Computed values

According to LDA, Al5As5B2Sb2 (R3m) has a m_e* of 0.38 mₑ.
At the GGA-PBEsol level, a sheet of ordered Hf0.5Zr0.5SnSe4 shows a m_e* of 0.47 mₑ.
At the GGA-PBEsol level, Ga2O6ScY (R3) (on the lattice of YScAl2O6) shows a m_e* of 0.41 mₑ.
At the GGA-PBEsol level, ordered Ba0.5Sr0.5ZrO3 (Fm-3m) shows a m_e* of 0.48 mₑ.
At the r²SCAN level, lithium bismuthate (R-3c) shows a m_e* of 0.58 mₑ.
At the LAK level, ordered W0.5Mo0.5S1.5Se0.5 (P3m1) shows a m_e* of 0.58 mₑ.
According to GGA-PBE, Pb7S4Se3 (R-3m) (+2.25% uniaxial strain along [0001]) has a m_e* of 0.15 mₑ.
According to GGA-PBEsol, ordered SnPbSe0.5Te1.5 (Pm) has a m_e* of 0.18 mₑ.
According to r²SCAN, ordered Mg0.25Zn0.75O (P3m1) (+0.8% biaxial strain in the (0001) plane) has a m_e* of 0.24 mₑ.
At the GGA-PBEsol level, W3MoO12 (Pmm2) (+3% uniaxial strain along [001], other dimensions held) (remark: doubtful) shows a m_e* of 0.23 mₑ.
According to r²SCAN+D3(BJ), O5ReSc2 (P4/n) (remark: doubtful: the result may have an error that comes from the set-up or the analysis) has a m_e* of 0.36 mₑ.
At the GGA-PBEsol level, Hf3Si3N8 (P-6) shows a m_e* of 0.42 mₑ.
According to GGA-PBEsol, ordered Sn0.75Si0.25O2 (C2/m) (+1% biaxial strain in the (001) plane, other dimensions held) has a m_e* of 0.20 mₑ.
According to PBEsol+D3, CuGaCl4 (Cmmm) (at 8 GPa) has a m_e* of 0.32 mₑ.
According to GGA-PBEsol, CdB2ZrO6 (R-3) has a m_e* of 0.65 mₑ.
Experiment gives In0.5Ga0.5P (partially ordered, R3m) an electron mass of 0.08 m_e (film, from linear shift of interface free-electron to acceptor line in GaAs/In0.5Ga0.5P heterostructure, magneto-photoluminescence). At the GGA-PBEsol level, CuPt-ordered In0.5Ga0.5P (+1.5% biaxial strain in the (0001) plane) shows a m_e* of 0.05 mₑ.
At the MS2 level, Ga3AlAs4 (Pmm2) shows a m_e* of 0.08 mₑ.
At the vdW-DF2 level, Mo4S5Se3 (Cm) (-1.2% biaxial strain in the (100) plane) shows a m_e* of 0.89 mₑ.
At the r²SCAN level, NBT (C2/m) (+2% biaxial strain in the (100) plane) shows a m_e* of 1.68 mₑ.
At the LDA level, ordered Ga0.75Al0.25P0.25As0.75 (Amm2) (-1.6% uniaxial strain along [010]) shows a m_e* of 0.08 mₑ.
According to r²SCAN, YSc2InN4 (R3m) (-1.2% biaxial strain in the (0001) plane) has a m_e* of 0.42 mₑ.
At the MS2 level, BaPbZr2O6 (P4mm) shows a m_e* of 0.53 mₑ.
When unstrained InGaZnO4 (amorphous) is measured, the electron mass is 0.34 m_e. According to GGA-PBE, IGZO (R3m) (+0.75% biaxial strain in the (0001) plane) has a m_e* of 0.18 mₑ.
According to GGA-PBE, ordered Ga0.75Al0.25N (Amm2) has a m_e* of 0.20 mₑ.